- a-SiO2 (4.1 OH/nm²), (1,3-cyclohexadiene)(p-cymene)ruthenium adsorbed on a full inhibitor layer of bis(dimethylamino)dimethylsilane (bound by SiMe2(NMe2)2 + H* → SiC4H12N* + C2H7N; 2.1 per nm²), in-plane cell area 1.45 nm², pressure of the gas 10 Pa: transition-state theory on ωB97M-V//r2SCAN+rVV10 (remark: not checked against measurements; one patch of a glass that a learned potential made; the slab has a lower form; with estimated vibrations) lg θeq for molecular adsorption at 250 °C, with no reactions considered -5.5